Computed values

Q: What does HSE06@PBE give for Hf2ZrSn3N8 (P1)?
A: The calculated bandgap is 2.22 eV.